Calculated properties

- S solutes at the symmetric Σ11 (113)[1-10] tilt boundary in fcc Ir, solute coverage 1.17 atoms/nm²: RPBE (remark: the same calculation in r2SCAN missed its lab check) segregation energy from its most stable site in bulk Ir (negative if bound) (most stable site) -0.80 eV